DFT results

At the PBEsol level, cotunnite-type CaCl2 [Pnma] shows a largest normal-mode wavenumber at the simulation cell's Brillouin-zone center of 250.9 cm-1.